First-principles data

ceria (CeO2) (Fm-3m, #225); PBE; calculated bandgap 1.84 eV; vs observed: band gap = 3.2 eV (bulk)
AuCo2Sn (P-6m2), spins alternating (0001) planes; PBE; calculated bandgap 0.00 eV
Ga4AlAs5 (I-4m2), on the lattice of Ga4AlP5; HSEsol; calculated bandgap 1.81 eV; vs observed: Al0.2Ga0.8As (alloy, F-43m): band gap = 1.76 eV (film, low temperature, -400 mV bias, photocurrent onset)
La4N2O3 (Pnnm, #58); PBE; calculated bandgap 1.75 eV
NbAg (P4/mmm, #123); WC; calculated bandgap 0.00 eV
ordered Ta0.5Nb0.5Ni3 (Pmm2, #25), (100) plane strained biaxially by +1.5%; PBE; calculated bandgap 0.00 eV
Bi4Te2Se (R-3m, #166); PBEsol; calculated bandgap 0.00 eV
BaAl2HfO6 (R32); HSE06@PBE; calculated bandgap 5.04 eV